Within r2SCAN, V3WSi2C2 [P3m1] is found to have a bulk resistivity at room temperature of 42.4 micro-ohm cm.